Formula & Symmetry & Theory & Result \\
\hline
monoclinic AmNbO4 & P2/c, no. 13 & r²SCAN & closest Nb–O contact distance 1.86 Å; closest Am–O contact distance 2.39 Å \\
FeCu2Al3 & Cmmm & r²SCAN & closest Fe–Al contact distance 2.49 Å; closest Cu–Al contact distance 2.51 Å \\
monoclinic Li3MnRhO6 & C2, no. 5 & r2SCAN+U & closest Mn–O contact distance 1.90 Å; closest Rh–O contact distance 1.93 Å; closest Li–O contact distance 1.99 Å \\
triclinic K4UO5 & P-1, no. 2 & r²SCAN & closest U–O contact distance 2.03 Å; closest K–O contact distance 2.62 Å \\
hexagonal LaY2Al6 & P6/mmm, no. 191 & r²SCAN & d_NN(Al–Al) 2.59 Å; closest Y–Al contact distance 3.20 Å; closest La–Al contact distance 3.23 Å \\
monoclinic TiTa3Mo & Cm, no. 8 & r²SCAN & closest Ta–Mo contact distance 2.74 Å; closest Ti–Mo contact distance 2.75 Å \\
tetragonal MnPt6Au & P4/mmm, no. 123 & r²SCAN & closest Mn–Pt contact distance 2.75 Å; d_NN(Pt–Pt) 2.75 Å; closest Pt–Au contact distance 2.78 Å \\
monoclinic RbNaFeBr4 & P21, no. 4 & r2SCAN+U+rVV10 & closest Fe–Br contact distance 2.44 Å; closest Na–Br contact distance 2.95 Å; closest Rb–Br contact distance 3.37 Å \\
tetragonal Sr2MgNi4Sn3 & P-4m2, no. 115 & r²SCAN & closest Ni–Sn contact distance 2.55 Å; closest Mg–Ni contact distance 2.61 Å; closest Sr–Ni contact distance 3.34 Å \\
NaTlMnBr6 & P312 & r2SCAN+U+rVV10 & closest Mn–Br contact distance 2.69 Å; closest Tl–Br contact distance 2.79 Å; closest Na–Br contact distance 2.84 Å \\
trigonal LiAgTc2O8 & P-3m1, no. 164 & r²SCAN & closest Tc–O contact distance 1.70 Å; closest Li–O contact distance 2.11 Å; closest Ag–O contact distance 2.46 Å \\
monoclinic Sr2PtAu2 & C2/m, no. 12 & r²SCAN & closest Pt–Au contact distance 2.69 Å; closest Sr–Pt contact distance 3.14 Å \\
orthorhombic Ca3Zn4Ga4 & Immm, no. 71 & r²SCAN & closest Zn–Ga contact distance 2.48 Å; closest Ca–Ga contact distance 3.14 Å \\
C6H14Cl2MnN2O4 & P21 & r2SCAN+rVV10 & closest H–O contact distance 0.98 Å; closest N–H contact distance 1.02 Å; closest H–C contact distance 1.09 Å; closest C–O contact distance 1.24 Å; closest H–Cl contact distance 2.09 Å; closest Mn–O contact distance 2.16 Å \\
Ca2Au4Al5 & Fmmm & r²SCAN & closest Au–Al contact distance 2.56 Å; closest Ca–Au contact distance 3.14 Å \\
monoclinic NiRu3P4 & Pm, no. 6 & r²SCAN & closest Ru–P contact distance 2.29 Å; closest Ni–P contact distance 2.30 Å \\
monoclinic Y6AgTe3Se2 & C2/m, no. 12 & r2SCAN+rVV10 & closest Ag–Y contact distance 2.87 Å; closest Y–Se contact distance 2.90 Å; closest Y–Te contact distance 3.08 Å \\
triclinic C15H19N & P-1, no. 2 & r2SCAN+rVV10 & closest C–H contact distance 1.08 Å; d_NN(C–C) 1.33 Å; closest C–N contact distance 1.46 Å \\
hexagonal CaNi2Ga9 & P6/mmm, no. 191 & r²SCAN & closest Ni–Ga contact distance 2.27 Å; closest Ca–Ga contact distance 3.38 Å \\
tetragonal K4CuNp3O12 & I4/mmm, no. 139 & r2SCAN+U & closest Np–O contact distance 1.87 Å; closest Cu–O contact distance 2.14 Å; closest K–O contact distance 2.94 Å \\
KLiBi2F8 & P-1 & r²SCAN & closest Li–F contact distance 1.83 Å; closest Bi–F contact distance 2.20 Å; closest K–F contact distance 2.61 Å \\
trigonal Sc3Au4Zn2Ga2 & P-3m1, no. 164 & r²SCAN & closest Au–Zn contact distance 2.54 Å; closest Au–Ga contact distance 2.56 Å; closest Sc–Au contact distance 2.80 Å \\
tetragonal MgPt7Si2 & I4/mmm, no. 139 & r²SCAN & closest Pt–Si contact distance 2.42 Å; closest Mg–Pt contact distance 2.81 Å \\
triclinic Ta10Nb3 & P-1, no. 2 & r²SCAN & d_NN(Nb–Nb) 2.82 Å; closest Ta–Nb contact distance 2.84 Å; d_NN(Ta–Ta) 2.84 Å \\
monoclinic Li2ZnF4 & C2/m, no. 12 & r²SCAN & closest Li–F contact distance 1.82 Å; closest Zn–F contact distance 2.00 Å \\
C6H10F6N2Si & P2/c & r2SCAN+rVV10 & closest N–H contact distance 1.03 Å; closest H–C contact distance 1.08 Å; d_NN(C–C) 1.39 Å; closest Si–F contact distance 1.69 Å \\
triclinic C10H20N6NiO8S2 & P-1, no. 2 & r2SCAN+rVV10 & closest N–H contact distance 1.02 Å; closest O–H contact distance 1.05 Å; closest C–H contact distance 1.09 Å; closest C–O contact distance 1.24 Å; closest C–N contact distance 1.32 Å; closest C–S contact distance 1.72 Å \\
orthorhombic BaCuH3 & Cmc21, no. 36 & r²SCAN & closest Cu–H contact distance 1.62 Å; closest Ba–H contact distance 2.70 Å \\
tetragonal Cs4Sn3Br10 & I4/mmm, no. 139 & r2SCAN+rVV10 & closest Sn–Br contact distance 2.88 Å; closest Cs–Br contact distance 3.55 Å \\
rhombohedral SrCd3(CO3)4 & R32, no. 155 & r²SCAN & closest C–O contact distance 1.28 Å; closest Cd–O contact distance 2.24 Å; closest Sr–O contact distance 2.52 Å \\
tetragonal CoNi15 & P4/mmm, no. 123 & r²SCAN & closest Co–Ni contact distance 2.46 Å; d_NN(Ni–Ni) 2.46 Å \\
trigonal Cs3Li2PbF9 & P-3m1, no. 164 & r²SCAN & closest Li–F contact distance 1.88 Å; closest Pb–F contact distance 2.08 Å; closest Cs–F contact distance 3.10 Å \\